Computed values

Crystal & Symmetry & System & Method & Remark & Result \\
\hline
Ru(0001), with a quarter layer of O in hcp hollows (2×2) & - & surface Ru atom (bonded to H and 9 Ru, and to C of the adsorbate; 1.0 Å below the adsorbate-free surface's top heavy atom) beside the adsorbed product of the step Ru(dmbd)(CO)3 → C9H9O3Ru* + H* (Ru(dmbd)(CO)3 dissociates at a C-H bond of one of the diene's methyls; dmbd = 2,3-dimethylbutadiene), coverage 0.99 per nm² & r2SCAN on r2SCAN+rVV10 geometries & the product may have lower forms & ground-state partial charge on Ru from Bader analysis 0.15 e; final-state Bader charge of Ru, including the core-hole charge -0.17 e \\
bare RuAl(110) & - & surface Ru atom (bonded to 6 Al and 4 Ru, and to Cl of the adsorbate; 0.1 Å above the adsorbate-free surface's top heavy atom; one of 2 alike) beside intact adsorbed SiMe2Cl2, coverage 1.00 per nm² & r2SCAN on r2SCAN+rVV10 geometries & at best metastable, as a reacted form is lower & ground-state partial charge on Ru from Bader analysis -1.64 e; final-state Bader charge of Ru, including the core-hole charge -1.48 e \\
Ru-for-Ni substitution in amorphous Ni50Zr50 & - & site average & r2SCAN meta-GGA & a learned potential made the glass & Q_B(Ru) -1.95 e; volume assigned to ruthenium by Bader partitioning of the charge density 23.6 Å^3; magnetic moment per Ru atom 0.0 μ_B; shortest interatomic distance from Ru 2.57 Å \\
one Ru atom on a free-standing octahedral (1T) TiS2 monolayer missing one S atom from its upper face & - & initial adsorption site, atom arriving from below & r2SCAN+rVV10 & - & Q_B(Ru) -0.02 e; Hirshfeld moment on Ru 0.44 μ_B; M_tot 0.06 μ_B; minimum Ru–S separation 2.21 Å; minimum Ru–Ti separation 2.64 Å \\
Ru atom inserted into amorphous HfSiO4 & - & q = +2, ensemble mean over amorphous models, lowest-energy site in each & r2SCAN meta-GGA & a learned potential made the glass & Q_B(Ru) 1.24 e; M_tot 2.7 μ_B \\
amorphous SiO2 with 4.1 Si-CH3 per nm² & - & Ru atom (in O4Ru; bonded to 4 O) of reacted RuO4 (turned into CH3O4Ru (with CH3 from the slab, on Si)), coverage 0.69 per nm² & r2SCAN on r2SCAN+rVV10 geometries & one small patch, and a learned potential made the glass; other products may be lower; less sure, as electrons probably drifted into a level that the hole pulls down & final-state Bader charge of Ru, including the core-hole charge 1.55 e; adsorbate's uptake of Bader electrons in response to core ionisation (overstates the charge transfer) 0.42 \\
an extra Ru atom in organosilicate glass (SiCOH) with one methyl group to three Si & - & charge 0, mean over cells' lowest sites & r2SCAN meta-GGA & the glass is a bond-switching model & Q_B(Ru) 0.03 e; M_tot 0.7 μ_B \\
single added Ru atom in borophosphosilicate glass of composition B:P:Si = 3:2:14 & - & q = -1, ensemble mean over amorphous models, lowest-energy site in each & r2SCAN meta-GGA & the glass is a bond-switching model & Q_B(Ru) 0.66 e; M_tot 2 μ_B \\
one excess Ru atom in amorphous carbon hydrogenated to 36 at.% H & - & defect charge 0, ensemble average over cells & r2SCAN meta-GGA & the glass is a bond-switching model; a saddle is unconfirmed & atoms-in-molecules charge of Ru at the migration TS 0.67 e; transition-state total magnetic moment for migration 0 μ_B; minimum Ru–neighbour separation at the saddle point of the migration path 1.60 Å; glass strain energy at the top of the migration barrier 6.62 eV \\
an extra Ru atom in amorphous Ta3N5 & - & charge +4, mean over cells' lowest sites & r2SCAN meta-GGA & a learned potential made the glass & Q_B(Ru) 1.33 e; M_tot 2 μ_B \\
Ru atom inserted into amorphous HfAl2O5 & - & q = +1, ensemble mean over amorphous models, lowest-energy site in each & r2SCAN meta-GGA & a learned potential made the glass & Q_B(Ru) 0.62 e; M_tot 1 μ_B \\
Ru on Ni's site in amorphous Ni50Ta50 & - & mean over sites & r2SCAN meta-GGA & a learned potential made the glass & Q_B(Ru) -1.11 e; volume assigned to ruthenium by Bader partitioning of the charge density 17.4 Å^3; magnetic moment per Ru atom 0.0 μ_B; shortest interatomic distance from Ru 2.46 Å \\
CoSi2 & Fm-3m & vacancy-mediated migration of Ru, Co-site substitutional–vacancy pair, vacancy also on the Co site & r2SCAN meta-GGA & - & Bader atomic charge of ruthenium in the transition-state configuration -1.46 e; magnetic moment of Ru at the transition state 0.0 μ_B; relaxation volume at the saddle point 9.6 Å^3; d_min(Ru-Si) at the TS 2.35 Å; d_min(Ru-Co) at the TS 2.74 Å \\
MoN & Pnma & Ru migration by the vacancy mechanism, on Mo's site, paired with a vacancy of Mo, axes b < c < a & r2SCAN meta-GGA & - & Q_Bader(Ru), lowest-energy state 0.94 e; magnetic moment of Ru in the lowest-energy state 0.0 μ_B; ΔV_rel (ground state) -6.2 Å^3; shortest Ru-N distance in the lowest-energy state 2.06 Å \\
Ru atom inserted into amorphous Ir45Ta55 & - & geometry-optimized from the largest cavities, site average & r2SCAN meta-GGA & a learned potential made the glass & electrons lost by Ru at its resting site (Bader analysis) -0.77 e; Bader volume of Ru at rest 16.7 Å^3; μ(Ru) at the equilibrium site 0.0 μ_B; shortest Ru–X distance (X = any atom), relaxed geometry 2.48 Å \\
an extra Ru atom in hydrogenated amorphous silicon nitride (SiN:H) with 20% H & - & charge 0, mean over cells' lowest sites & r2SCAN meta-GGA & the glass is a bond-switching model & Q_B(Ru) -0.16 e; M_tot 0 μ_B \\
an extra Ru atom in amorphous Y2Si2O7 & - & charge +3, mean over cells' lowest sites & r2SCAN meta-GGA & a learned potential made the glass & Q_B(Ru) 1.52 e; M_tot 2 μ_B \\
Ru atom inserted into amorphous Si4O5N2 & - & q = -1, ensemble mean over amorphous models, lowest-energy site in each & r2SCAN meta-GGA & a learned potential made the glass & Q_B(Ru) -0.34 e; M_tot 1 μ_B \\
NbC & Fm-3m & vacancy-mediated migration of Ru, Nb-site substitutional–vacancy pair, vacancy also on the Nb site & r2SCAN meta-GGA & - & Bader atomic charge of ruthenium in the transition-state configuration 0.54 e; magnetic moment of Ru at the transition state 0.0 μ_B; relaxation volume at the saddle point 3.2 Å^3; d_min(Ru-C) at the TS 1.99 Å \\
ScAl3 & Pm-3m & Ru on Al's site at the coherent twin boundary on (111), mirror-type twin boundary & r2SCAN (VASP) & - & Bader charge on Ru at the site closest to the fault plane -2.6 e; distance from Ru on the site closest to the fault plane to its nearest Al neighbor 2.696 Å; off-center displacement of Ru at the site closest to the fault plane 0.12 Å; Bader charge on Ru in the bulk-like region far from the fault -2.6 e; d_min(Ru–Al) far from the fault 2.752 Å; Ru off-site displacement (far from the fault plane) 0.01 Å \\